{"formula": "interstitial O near the interface of Al2SiO5 on GaN(0001)", "case": "0.0 Å into the amorphous Al2SiO5 from interface 2, the N face, (000-1), of GaN against Al2SiO5, bonded to 1 Al + 3 Ga at charge +2, bonded to 1 Ga + 2 Si at charge -2", "xc": "hybrid DFT (HSE06)", "remark": "one site in one model; includes a wider rearrangement of the stack; the defect moves or rebonds away from this site; its depth differs with its charge; this method missed its lab check", "Et − Ev (+2/0), GaN [eV]": 1.52, "EC − Et (+2/0, GaN) [eV]": 1.69, "(+2/0) charge transition level above the VBM of amorphous Al2SiO5 [eV]": 2.46, "energy from the +2/0 transition level up to the amorphous Al2SiO5 CBM [eV]": 3.25}
{"formula": "N3≡Ga• + OH near the polar-face SiO2/GaN interface", "case": "interface 1 (SiO2 on Ga-polar GaN(0001)), 0.6 Å into the GaN", "xc": "HISS", "remark": "one site in one model; a lower structure may be missing; the passivant also bonds to other atoms; its depth differs with its charge; the same calculation in HSE06 missed its lab check", "Et − Ev (+2/0), GaN [eV]": 0.35}
{"formula": "substitutional C on the N site near the interface of Al2O3 on GaN(0001)", "case": "interface 1 (Al2O3 on Ga-polar GaN(0001)), 1.5 Å into the GaN", "xc": "hybrid DFT (HSE06)", "remark": "one site in one model; one charge is only metastable; includes a wider rearrangement of the stack; its depth differs with its charge; this method missed its lab check", "Et − Ev (+5/+4), GaN [eV]": -0.45}
{"formula": "an N vacancy with added H and F near the interface of Si3N4 on the polar faces of GaN", "case": "1.2 Å into the amorphous Si3N4 from interface 1, the Ga face, (0001), of GaN against Si3N4", "xc": "hybrid DFT (HSE06)", "remark": "one site in one model; one charge is only metastable; this method missed its lab check", "Et − Ev (+1/0), GaN [eV]": 4.42, "Et − Ev (+1/-1), GaN [eV]": 3.65}